YbSi2 [I41/amd], (112) surface
functional: r2SCAN+rVV10
WF: 4.20 eV

(1 1 1)-oriented ThP2 surface [P2_1/m]
functional: r2SCAN+rVV10
remark: perhaps lowered by a distortion
E_surf: 1.00 J m⁻²

Pb2Sn(PO4)2 [C2/c]
functional: HSE
calculated min. direct gap: 4.20 eV

NaYTe2 [R-3m], interstitial H
functional: the study of a defect (r2SCAN, against HSE06's band edges)
defect formation energy at mid-gap under the most favorable growth conditions: 1.82 eV
H⁺ interstitial formation energy at the valence band edge: 1.15 eV

(2 1 1)-oriented Pt2Be surface [I4/mcm]
functional: GGA-PBE
E_surf: 1.59 J m⁻²

beryllium-doped BAs with a dopant concentration of 10^18.83 cm⁻³, annealed at 600 °C after growth at 900 °C, an anion share of 0 and a hydrogen partial pressure of 10^−1 bar
functional: VASP (PBEsol)
log10 p (cm^-3): 18.83
supersaturation expressed as a chemical potential difference: -0.442 eV

SnS2 [Fd-3m], (111) surface
functional: r2SCAN+rVV10
semilocal ionisation potential IP = E_vac − EV: 6.40 eV
EA (semi-local DFT): 4.94 eV
measured: SnS2 (P-3m1): ionisation energy 6.44 eV (single crystal, 300 K, slight surface contamination, possible band bending, XPS), electron affinity 4.16 eV (single crystal, 300 K, slight surface contamination, possible band bending, XPS and IPES)

NaTmF4 [I4_1/amd]
functional: r²SCAN
remark: 4f moments left out
magnetic moment per atom: 0.00 μB per atom

WIr2 [C2/c]
functional: r²SCAN
magnetic moment per atom: 0.00 μB per atom

hexagonal YAlO3 [P63/mmc]
functional: r²SCAN
calculated band-gap energy: 4.37 eV

Lu2ScB3O9 [C2/c]
functional: r²SCAN
volume per atom: 10.1 Å³ per atom

BaI2·H2O [Pnma]
functional: r²SCAN
volume per atom: 25.4 Å³ per atom

Pt/Rh(111) at +2% strain, 100 °C
functional: RPBE adsorption energies and vibrations in a desorption rate by detailed balance
temperature for thermal desorption: 284 K

TbNiC2 [Amm2]
functional: r²SCAN
remark: 4f moments left out
magnetic moment per atom: 0.00 μB per atom

H in a dilute Cu–Ti alloy (10 ppm Ti) at 500 °C
functional: our DFT code (LDA)
migration barrier height: 0.406 eV
binding energy of the trap: 0.118 eV

CsCl-type LuIr
functional: GGA-PBE
calculated band-gap energy: 0.00 eV

Ba3NiRh [R3m]
functional: r2SCAN+rVV10
maximum local magnetic moment: 0.09 μB
μ0M: 0.06 T
absolute spin polarisation at the Fermi level: 6 %
min(E_non-FM) − EFM: 72 meV per magnetic atom

ZrC (B1) phase at C richness 0.6
functional: our DFT code (PBE, five facets)
percentage of {100} facets: 95.4 %
mean work function: 4.10 eV
WF spread: 76 meV
average surface stress τ_avg: 2.66 N/m

Li2SiO3 [Cmc2_1]
functional: evGW0 from r2SCAN
Eg^dir (evGW₀): 9.65 eV

RbScMo2O8 [P-3m1]
functional: r²SCAN
volume per atom: 18.4 Å³ per atom

Ruddlesden–Popper NaLaTiO4
functional: an optimally tuned hybrid (PBE-based, with a spin-orbit correction)
calculated energy difference ΔEg between the smallest direct and fundamental band gaps using the optimally tuned (OT) hybrid: 0.10 eV

KNdTi2O6 [Amm2]
functional: r²SCAN
volume per atom: 15.4 Å³ per atom

AcTh3N5 [P3m1]
functional: r²SCAN
volume per atom: 18.6 Å³ per atom

Zn-doped GaAs (10^19.2 cm⁻³) grown at 850 °C with an anion share of 0.48
functional: HSE (33% exact exchange) defect energies in mass action
remark: in holes, at the solubility limit
log10 of the doping limit in cm⁻³: 19.99